{"formula": "Mg3SSeTe", "sg": "Cm", "xc": "PBEsol", "low-frequency dielectric constant": 7.6}
{"formula": "Rb2AuCuSe2", "sg": "C2/m", "case": "+1% uniaxial strain along [100]", "xc": "r2SCAN", "low-frequency dielectric constant": 7.4}
{"formula": "half-Heusler TiIrAs", "xc": "PBEsol", "remark": "doubtful", "low-frequency dielectric constant": 26.0}
{"formula": "Bi5SbWO12", "sg": "P1", "case": "+4.5% biaxial strain in the (010) plane", "xc": "r2SCAN", "low-frequency dielectric constant": 35.8}
{"formula": "ordered Cd0.5Mg0.5S0.25Te0.5Se0.25", "sg": "Amm2", "xc": "PBEsol", "remark": "doubtful", "low-frequency dielectric constant": 9.4}
{"formula": "AgZnGaS3", "sg": "Cm", "xc": "PBEsol", "remark": "doubtful", "low-frequency dielectric constant": 10.0}
{"formula": "NaAlI4", "sg": "I-4", "case": "on the lattice of CuAlI4", "xc": "r2SCAN", "low-frequency dielectric constant": 4.7}
{"formula": "Ga2O3", "sg": "Pnma", "expt.": "Ga2O3 (C2/m): static permittivity = 10.2 (approximate value)", "xc": "PBEsol", "low-frequency dielectric constant": 8.6}